DFT results

- amorphous InGaZnO4 (cooled at 270 K/ps), O atom (bonded to 2 In and 1 Ga; 3.05 Å from the defect) at interstitial H (charge +1; as a hydroxyl; nearest metals In at 2.6 Å, In at 2.7 Å, In at 2.8 Å, Ga at 2.8 Å and Zn at 2.9 Å): r2SCAN (remark: such values missed their lab check; a learned potential made the glass; includes a lasting rearrangement of the glass) ¹⁷O quadrupolar coupling constant C_Q 5.31 MHz, EFG asymmetry parameter η 0.42